{"compound": "C5H9NO6S", "space_group": "P-1, triclinic", "method": "r2SCAN+rVV10", "elastic modulus c24 [GPa]": 0.8, "elastic modulus c25 [GPa]": 1.1, "elastic modulus c26 [GPa]": 3.9, "elastic modulus c34 [GPa]": -10.4, "elastic modulus c35 [GPa]": 6.4, "elastic modulus c36 [GPa]": -0.8}
{"compound": "RuIrO4", "space_group": "Cmmm, orthorhombic", "method": "r2SCAN", "elastic modulus c11 [GPa]": 513, "elastic modulus c12 [GPa]": 68.8, "elastic modulus c13 [GPa]": 203, "elastic modulus c22 [GPa]": 531, "elastic modulus c23 [GPa]": 196, "elastic modulus c33 [GPa]": 628}
{"compound": "La2Al3Si", "space_group": "Pmm2", "method": "r2SCAN", "elastic modulus c44 [GPa]": 59.2, "elastic modulus c55 [GPa]": 63.0, "elastic modulus c66 [GPa]": 60.0}
{"compound": "LiErP4O12", "space_group": "C2/c", "method": "r2SCAN", "elastic modulus c46 [GPa]": 0.4}
{"compound": "NiW3(PO4)6", "space_group": "P1, triclinic", "method": "r2SCAN+U", "elastic modulus c45 [GPa]": 4.8, "elastic modulus c46 [GPa]": 5.3, "elastic modulus c56 [GPa]": 10.7}
{"compound": "AgS2O7", "space_group": "P-1, triclinic", "method": "r2SCAN", "elastic modulus c45 [GPa]": -8.9, "elastic modulus c46 [GPa]": -7.0, "elastic modulus c56 [GPa]": 7.0}
{"compound": "SrCaCo", "space_group": "C2/m, monoclinic", "method": "r2SCAN+rVV10", "elastic modulus c11 [GPa]": 31.9, "elastic modulus c12 [GPa]": 5.3, "elastic modulus c13 [GPa]": 14.6, "elastic modulus c22 [GPa]": 65.6, "elastic modulus c23 [GPa]": 10.4, "elastic modulus c33 [GPa]": 20.1}
{"compound": "ThGa", "space_group": "Pnma, orthorhombic", "method": "r2SCAN", "elastic modulus c44 [GPa]": 38.9, "elastic modulus c55 [GPa]": 41.1, "elastic modulus c66 [GPa]": 71.4}
{"compound": "MnRhPd6", "space_group": "C2/m, monoclinic", "method": "r2SCAN", "elastic modulus c11 [GPa]": 265, "elastic modulus c12 [GPa]": 153, "elastic modulus c13 [GPa]": 117, "elastic modulus c22 [GPa]": 229, "elastic modulus c23 [GPa]": 149, "elastic modulus c33 [GPa]": 267}
{"compound": "K2US3", "space_group": "C2/m, monoclinic", "method": "r2SCAN+rVV10", "elastic modulus c11 [GPa]": 78.6, "elastic modulus c12 [GPa]": 26.7, "elastic modulus c13 [GPa]": 22.1, "elastic modulus c22 [GPa]": 78.3, "elastic modulus c23 [GPa]": 21.8, "elastic modulus c33 [GPa]": 60.5}
{"compound": "MgP2", "space_group": "Cmce, orthorhombic", "method": "r2SCAN", "elastic modulus c44 [GPa]": 44.2, "elastic modulus c55 [GPa]": 48.8, "elastic modulus c66 [GPa]": 37.9}
{"compound": "TbAsSe", "space_group": "Pnma, orthorhombic", "method": "r2SCAN", "elastic modulus c44 [GPa]": 86.7, "elastic modulus c55 [GPa]": 42.4, "elastic modulus c66 [GPa]": 42.7}
{"compound": "(NH4)4HgBr6", "space_group": "P4/mnc, tetragonal", "method": "r2SCAN+rVV10", "elastic modulus c11 [GPa]": 28.9, "elastic modulus c12 [GPa]": 9.7, "elastic modulus c13 [GPa]": 13.1, "elastic modulus c33 [GPa]": 29.5, "elastic modulus c44 [GPa]": 11.3, "elastic modulus c66 [GPa]": 11.0}
{"compound": "Ba(OCN)I", "space_group": "Pnma, orthorhombic", "method": "r2SCAN", "elastic modulus c44 [GPa]": 14.6, "elastic modulus c55 [GPa]": 13.4, "elastic modulus c66 [GPa]": 15.0}
{"compound": "Y3Pd2Si4", "space_group": "C2/m, monoclinic", "method": "r2SCAN", "elastic modulus c44 [GPa]": 57.6, "elastic modulus c55 [GPa]": 68.1, "elastic modulus c66 [GPa]": 56.4, "elastic modulus c15 [GPa]": -22.8, "elastic modulus c25 [GPa]": -16.7, "elastic modulus c35 [GPa]": -27.1}
{"compound": "orthorhombic LiBH4", "method": "r2SCAN", "elastic modulus c11 [GPa]": 15.3, "elastic modulus c12 [GPa]": 7.2, "elastic modulus c13 [GPa]": 14.9, "elastic modulus c22 [GPa]": 36.0, "elastic modulus c23 [GPa]": 13.1, "elastic modulus c33 [GPa]": 29.9}
{"compound": "LaGaAl2", "space_group": "Amm2, orthorhombic", "method": "r2SCAN", "elastic modulus c44 [GPa]": 27.7, "elastic modulus c55 [GPa]": 58.1, "elastic modulus c66 [GPa]": 68.4}
{"compound": "P", "space_group": "P2/m, monoclinic", "method": "r2SCAN+rVV10", "elastic modulus c44 [GPa]": 7.2, "elastic modulus c55 [GPa]": 9.7, "elastic modulus c66 [GPa]": 54.1, "elastic modulus c15 [GPa]": 1.2, "elastic modulus c25 [GPa]": 3.3, "elastic modulus c35 [GPa]": -1.1}
{"compound": "Y2TaNi9", "space_group": "P4/mmm, tetragonal", "method": "r2SCAN", "elastic modulus c11 [GPa]": 247, "elastic modulus c12 [GPa]": 112, "elastic modulus c13 [GPa]": 114, "elastic modulus c33 [GPa]": 239, "elastic modulus c44 [GPa]": 85.0, "elastic modulus c66 [GPa]": 93.2}
{"compound": "MgSe", "space_group": "I4/m, tetragonal", "method": "r2SCAN+rVV10", "remark": "elastically unstable", "elastic modulus c11 [GPa]": 53.4, "elastic modulus c12 [GPa]": 37.2, "elastic modulus c13 [GPa]": 24.6, "elastic modulus c33 [GPa]": 51.4, "elastic modulus c44 [GPa]": 10.3, "elastic modulus c66 [GPa]": -1.0}
{"compound": "Ag3V4O12", "space_group": "P1, triclinic", "method": "r2SCAN", "elastic modulus c24 [GPa]": -5.2, "elastic modulus c25 [GPa]": 0.1, "elastic modulus c26 [GPa]": -10.3, "elastic modulus c34 [GPa]": -12.7, "elastic modulus c35 [GPa]": 16.9, "elastic modulus c36 [GPa]": -1.1}
{"compound": "TlSnSbO6", "space_group": "P42nm, tetragonal", "method": "r2SCAN", "elastic modulus c11 [GPa]": 220, "elastic modulus c12 [GPa]": 157, "elastic modulus c13 [GPa]": 141, "elastic modulus c33 [GPa]": 381, "elastic modulus c44 [GPa]": 67.8, "elastic modulus c66 [GPa]": 172}
{"compound": "ZrTi2Ru3", "space_group": "P4/mmm", "method": "r2SCAN", "elastic modulus c11 [GPa]": 407, "elastic modulus c12 [GPa]": 107, "elastic modulus c13 [GPa]": 124, "elastic modulus c33 [GPa]": 405, "elastic modulus c44 [GPa]": 79.9, "elastic modulus c66 [GPa]": 80.0}
{"compound": "Sc3Ni4Si4", "space_group": "Immm, orthorhombic", "method": "r2SCAN", "elastic modulus c44 [GPa]": 92.7, "elastic modulus c55 [GPa]": 99.5, "elastic modulus c66 [GPa]": 111}